Simulation summary

According to ωB97X-D3(BJ), an intermediate of the gas-phase ligand exchange Ru(EtCp)(dmpd) + AlCl3 → Ru(dmpd)Cl + Al(EtCp)Cl2 (singlet, with both the old and the new bonds; dmpd: 2,4-dimethylpentadienyl) has a Ru-C bond length (bond that breaks during the reaction) of 2.39 angstrom, a Mayer bond order of the reaction's scissile Ru–C bond of 0.77, an Al-Cl bond length (bond that breaks during the reaction) of 2.18 angstrom, a Mayer bond order of the reaction's scissile Al–Cl bond of 0.82, a distance between the Ru and Cl atoms that become bonded in the reaction of 2.51 angstrom and a Mayer bond index of the Ru-Cl bond that the reaction creates of 0.43.
At the ωB97X-D3(BJ) level, the reactant complex of the gas-phase reaction RuCp2 + Si(OH)(OSiH3)3 → RuCp(OH) + Si(OSiH3)3(cyclo[CHCHCHCHCH]) (singlet; second reactant: a molecular model of a lone silanol; surface modeled: silica) shows a Ru-C bond length (bond that breaks during the reaction) of 2.16 angstrom, a Mayer bond order of the reaction's scissile Ru–C bond of 2.48, a Si-O bond length (bond that breaks during the reaction) of 1.63 angstrom, a Mayer bond order of the reaction's scissile Si–O bond of 1.31, a distance between the Ru and O atoms that become bonded in the reaction of 3.58 angstrom and a Mayer bond index of the Ru-O bond that the reaction creates of 0.00.